Computed values

Nb₃Ta₃P₂N₄ [P1, #1] / DFT-PBEsol / alloy formation enthalpy from the C2 parent compounds TaNbP₂ and TaNbN₂ 306.0 meV atom⁻¹
Ta3Nb3P4N2 [C2] / DFT-PBE / alloy formation enthalpy from the C2 parent compounds TaNbP₂ and TaNbN₂ 254.3 meV atom⁻¹